A C atom (in CF2; bonded to 2 F, and to O and Si of the surface) of reacted CF2 (turned into CHF2O (with OH from the slab, on Si)) on α-cristobalite SiO₂ (101) with silanol number α_OH = 4.9 nm⁻² (single silanols) (coverage = 0.61/nm2) was studied in r2SCAN ΔSCF on r2SCAN+rVV10 geometries (remark: its lab check passed, but had no case like this; other products may be lower), where its BE(C 1s) relative to E_vac of the surface prior to adsorption (single-line experimental calibration) equals 296.00 eV.